As measured, Co (phase not stated) has a work function of 5 eV (clean surface in vacuum). RPBE on rescaled PBEsol geometries gives the Co(3-1-20) surface in P63/mmc (unreconstructed stepped surface, (10-10) terraces with closely spaced top two planes, PBEsol minimum-energy edge termination with 7-fold coordinated Co as its least coordinated atom) (remark: not checked against measurements) a work function of 4.3 eV.